Calculated properties

Within r2SCAN+rVV10, an N atom (bonded to 2 C and Si, and to Ge of the surface) of intact adsorbed SiMe3(NMe2) on Ge(100)-p(2×2) (clean, buckled dimers) (adsorption density 0.78 nm⁻²) is found to have a nitrogen–carbon bond length of 1.48 Å, a nitrogen–silicon bond length of 1.83 Å, a distance from adsorbate N to the bonded surface Ge atom of 2.19 Å and a z coordinate relative to the highest non-hydrogen atom of the slab without adsorbate of 1.4 Å.
An N atom (in C4H14N3Sn; bonded to 2 C and Sn; one of 2 alike) of the adsorbed product of the step O-Sn(NMe2)3* + NH3 → O-Sn(NH2)(NMe2)2* + HNMe2 (earlier: Sn(NMe2)4 binds at O-H and loses NMe2 as HNMe2) on α-cristobalite SiO₂(101) with 4.9 Q³ silanols/nm² (adsorption density 0.61 nm⁻²) was studied in r2SCAN+rVV10 (remark: the product may have lower forms), where its nitrogen–carbon bond length equals 1.46 Å, its nitrogen–tin bond length equals 2.02 Å and its z coordinate relative to the highest non-hydrogen atom of the slab without adsorbate equals 2.7 Å.
Within r2SCAN+rVV10, an N atom (in C9H24HfN3; bonded to 2 C and Hf, and to Al of the surface; one of 2 alike) of the adsorbed product of the step Hf(NEtMe)4 → Hf(NEtMe)3* + NEtMe* on bare α-Al2O3(0001) (coverage 0.73 per nm²) (remark: the product may have lower forms) is found to have a nitrogen–carbon bond length of 1.49 Å, a nitrogen–hafnium bond length of 2.29 Å, a distance from adsorbate N to the bonded surface Al atom of 1.93 Å and a z coordinate relative to the highest non-hydrogen atom of the slab without adsorbate of 2.2 Å.
An N atom (in C4H13N2Si; bonded to 2 C and Si) of reacted SiH(NMe2)3 (split into C4H13N2Si (on Al and N) and C2H6N (on Al)) on bare AlN(101̄0) surface (adsorption density 1.08 nm⁻²) was studied in r2SCAN+rVV10 (remark: other products may be lower), where its nitrogen–carbon bond length equals 1.45 Å, its nitrogen–silicon bond length equals 1.72 Å and its z coordinate relative to the highest non-hydrogen atom of the slab without adsorbate equals 3.0 Å.
Within r2SCAN+rVV10, an N atom (in C10H24MoN3; bonded to 2 C and Mo) of the adsorbed product of the step N-H* + Mo(NtBu)2(NMe2)2 → N-Mo(NtBu)2(NMe2)* + HNMe2 on β-Si₃N₄(0001) slab terminated by 6.0 NH₂ and 6.0 NH per square nanometer of surface (adsorption density 0.67 nm⁻²) (remark: the product may have lower forms) is found to have a nitrogen–carbon bond length of 1.45 Å, a nitrogen–molybdenum bond length of 1.97 Å and a z coordinate relative to the highest non-hydrogen atom of the slab without adsorbate of 2.3 Å.
An N atom (in C2H6N; bonded to 2 C, and to Ga of the surface) of reacted Ti(NMe2)4 (split into C6H18N3Ti (on O and Zn) and C2H6N (on Ga)) on bare amorphous InGaZnO4 (coverage 0.86 per nm²) was studied in r2SCAN+rVV10 (remark: one small patch, and a learned potential made the glass; other products may be lower), where its nitrogen–carbon bond length equals 1.45 Å, its distance from adsorbate N to the bonded surface Ga atom equals 1.84 Å and its z coordinate relative to the highest non-hydrogen atom of the slab without adsorbate equals -0.2 Å.
An N atom (bonded to 2 C and Zr, and to Ir of the surface; one of 2 alike) of intact adsorbed Zr(NMe2)4 on bare Ir(111) (coverage 0.98 per nm²) was studied in r2SCAN+rVV10, where its nitrogen–carbon bond length equals 1.47 Å, its nitrogen–zirconium bond length equals 2.38 Å, its distance from adsorbate N to the bonded surface Ir atom equals 2.12 Å and its z coordinate relative to the highest non-hydrogen atom of the slab without adsorbate equals 2.3 Å.
An N atom (bonded to C and N, and to Ru of the surface) of intact adsorbed 1,2,4-triazole on Ru(0001), with a full layer of H in fcc hollows (coverage 0.99 per nm²) was studied in r2SCAN+rVV10, where its nitrogen–carbon bond length equals 1.33 Å, its d(N–N) equals 1.35 Å, its distance from adsorbate N to the bonded surface Ru atom equals 2.36 Å and its z coordinate relative to the highest non-hydrogen atom of the slab without adsorbate equals 2.5 Å.
An N atom (bonded to 2 C and Si, and to Ru of the surface; one of 2 alike) of intact adsorbed SiMe2(NMe2)2 on bare RuAl(110) surface (adsorption density 1.00 nm⁻²) was studied in r2SCAN+rVV10, where its nitrogen–carbon bond length equals 1.49 Å, its nitrogen–silicon bond length equals 1.81 Å, its distance from adsorbate N to the bonded surface Ru atom equals 2.35 Å and its z coordinate relative to the highest non-hydrogen atom of the slab without adsorbate equals 2.5 Å.
Within r2SCAN+rVV10, an N atom (bonded to 2 C and Si) of intact adsorbed SiH2(NMe2)2 on bare NiAl(110) surface (adsorption density 1.08 nm⁻²) is found to have a nitrogen–carbon bond length of 1.45 Å, a nitrogen–silicon bond length of 1.72 Å and a z coordinate relative to the highest non-hydrogen atom of the slab without adsorbate of 3.0 Å.
An N atom (bonded to 2 C and Si; accepting an H bond from O) of intact adsorbed SiH3(NiPr2) on hydroxylated monoclinic HfO2(-111), with 2.3 terminal OH and 2.3 bridging OH per nm² (coverage 0.76 per nm²) was studied in r2SCAN+rVV10, where its nitrogen–carbon bond length equals 1.49 Å, its nitrogen–silicon bond length equals 1.76 Å, its length of the hydrogen bond accepted from oxygen, measured between H and the acceptor equals 1.67 Å and its z coordinate relative to the highest non-hydrogen atom of the slab without adsorbate equals 1.8 Å.
Within r2SCAN+rVV10, an N atom (bonded to 2 C and Zr; one of 4 alike) of gaseous tetrakis(ethylmethylamido)zirconium (Zr(NEtMe)4) (isolated, in vacuum) is found to have a nitrogen–carbon bond length of 1.45 Å and a nitrogen–zirconium bond length of 2.05 Å.
Within r2SCAN+rVV10, an N atom (bonded to 3 C and Al) of intact adsorbed AlH3(NMe3) on bare NiSi(010), in the setting Pnma, whose b is the shortest axis (coverage 0.89 per nm²) (remark: the thin slab distorts; the surface is metastable, as it has a lower form; at best metastable, as a reacted form is lower) is found to have a nitrogen–carbon bond length of 1.48 Å, a nitrogen–aluminum bond length of 2.01 Å and a z coordinate relative to the highest non-hydrogen atom of the slab without adsorbate of 3.6 Å.
An N atom (in C2H6N; bonded to 2 C, and to 2 W of the surface) of the adsorbed product of the step Hf(NMe2)4 → Hf(NMe2)3* + NMe2* on bare W(110) slab (adsorption density 0.88 nm⁻²) was studied in r2SCAN+rVV10 (remark: the product may have lower forms), where its nitrogen–carbon bond length equals 1.47 Å, its smallest r(N–W) to a substrate atom equals 2.18 Å, its length of the longest bond from nitrogen to surface tungsten equals 2.28 Å and its z coordinate relative to the highest non-hydrogen atom of the slab without adsorbate equals 1.9 Å.
Within r2SCAN+rVV10, an N atom (in C8H26N4Zr; bonded to 2 C and Zr; one of 2 alike) of reacted Zr(NMe2)4 (turned into C8H26N4Zr (with H2 from the slab, on O)) on 4H-SiC(0001):OH (all top Si atoms singly terminated) (adsorption density 1.02 nm⁻²) (remark: an idealized termination; other products may be lower) is found to have a nitrogen–carbon bond length of 1.45 Å, a nitrogen–zirconium bond length of 2.07 Å and a z coordinate relative to the highest non-hydrogen atom of the slab without adsorbate of 3.2 Å.
An N atom (bonded to 2 C and Si; one of 3 alike) of gaseous tris(dimethylamino)(methyl)silane (SiMe(NMe2)3) (isolated, in vacuum) was studied in r2SCAN+rVV10, where its nitrogen–carbon bond length equals 1.45 Å and its nitrogen–silicon bond length equals 1.72 Å.